First-principles data

According to r2SCAN+D4, K$_{5}$RbAu$_{4}$BrCl in Imm2, orthorhombic has a hole effective mass m$_{h}$* harmonically averaged over directions of 0.271 m_e.